Calculated properties

(110)-oriented chromium(III) tantalate surface [I4_1md], film thickness 7.0 Å; r²SCAN+rVV10; electron affinity 5.10 eV